DFT results

At the hybrid DFT (HSE06) level, an Au-for-Ti substitution (Au_Ti) in ilmenite nickel titanium trioxide [R3̄, rhombohedral] (substituted fraction x = 1/8) shows a calculated E_LUMO − E_HOMO of 0.985 eV, a M_tot per cell of 15 μB and a highest spin moment of any atom of 1.719 μB.